Calculated properties

When HfTa3Fe5Sb4 (R3m) is calculated with DFT (r2SCAN), the magnetic moment is 0.22 μ_B/atom. When O1 Ti3 Zn1 (Cmcm) is calculated with DFT (r2SCAN), the magnetic moment is 0.00 μ_B/atom.